Calculated properties

With PBEsol, we obtain for Al substituting for In (next to 3 Co and 3 Cu) in CoCuIn3 (P3m1) (1 in 18) a density of states N(E) averaged over approximately E_F ± 0.4 eV of 0.418 states/eV per atom. With PBEsol, we obtain for a neutral Sn_Ge center (site 2 of 2) in ordered Sn0.5Ge0.2Si0.3 (Imm2, No. 44) (30-atom simulation cell) a density of states N(E) averaged over approximately E_F ± 0.4 eV of 0.137 states/eV per atom. Calculations on a Fe_In center (site 2 of 2) in Y9In3N2 (P-3m1, No. 164) (substitution level 1/6) with r2SCAN+rVV10 yield a density of states N(E) averaged over approximately E_F ± 0.4 eV of 0.619 states/eV per atom, a spin polarization near E_F of -16.30 %, a total spin moment m_s of the cell of 0.559 μ_B and a largest local spin magnetic moment μ_spin of 3.246 μ_B. Calculations on V substituting for Ti in HfTiSi (P31m) (1 in 9) with LDA yield a density of states N(E) averaged over approximately E_F ± 0.4 eV of 0.652 states/eV per atom. With r²SCAN, we obtain for a neutral Vac_Pt center (site 6 of 8) in Fe5Co3Pt8 (Pm, No. 6) (32-atom simulation cell) a density of states N(E) averaged over approximately E_F ± 0.4 eV of 0.589 states/eV per atom, a spin polarization near E_F of -49.90 %, a total spin moment m_s of the cell of 50.48 μ_B and a largest local spin magnetic moment μ_spin of 3.396 μ_B. Calculations on HfGe (Fm-3m, No. 225) with MS2 yield a density of states N(E) averaged over approximately E_F ± 0.4 eV of 0.278 states/eV per atom. Calculations on Al substituting for Zn (site 1 of 2) in Au10Zn2Bi (P-1) (1 in 4) with mBEEF yield a density of states N(E) averaged over approximately E_F ± 0.4 eV of 0.315 states/eV per atom. With MN15-L, we obtain for a neutral Al_Zr center in Zr3Co2PdAl3 (P31m, No. 157) (27-atom simulation cell) a density of states N(E) averaged over approximately E_F ± 0.4 eV of 0.590 states/eV per atom. With MS1, we obtain for Hf substituting for Ti in TiRuSi (Pnma) (1 in 8) a density of states N(E) averaged over approximately E_F ± 0.4 eV of 0.404 states/eV per atom. Calculations on Hf3Zr3CoAlIn (P-6, No. 174) with r²SCAN yield a density of states N(E) averaged over approximately E_F ± 0.4 eV of 0.941 states/eV per atom and an enthalpy of mixing ΔH_mix from the P-62m end members Hf3Zr3CoIn2 and Hf3Zr3CoAl2 of -0.916 meV per atom. Calculations on a Ga_Sn center in SnPtS2Te2 (P3m1, No. 156) (doped with 11.1% gallium) with rVV10 (remark: doubtful: it relaxed to a cell whose proportions differ from the given one's by over 8%) yield a density of states N(E) averaged over approximately E_F ± 0.4 eV of 0.380 states/eV per atom. With HSE06, we obtain for an Au_Ni center (6-fold site) in HfNiAl (P-62m, No. 189) (substitution level 1/9) a density of states N(E) averaged over approximately E_F ± 0.4 eV of 0.284 states/eV per atom.